First-principles data

Formula  Space group  Case  Method  Change in net magnetic moment per vacancy [Bohr magnetons]
Ti₃SnO₈  Immm  Va_O⁰  r²SCAN  0.00